Computed values

With MACE-MPA-0 (machine-learned potential), we obtain for ordered Ta0.2Nb0.8C (C2/m, #12) a lowest optical-branch frequency at the BZ center (negative for an imaginary mode) of 108.2 cm^-1. Calculations on MgAl2ZrO6 (R32, #155) with MS2 yield a calculated energy band gap of 4.02 eV.